Crystal & Symmetry & Method & Volume per atom [Å3/atom] \\
\hline
NaZr₈TaC₈Sb₂ & R3̄m & DFT-r2SCAN & 15.0 \\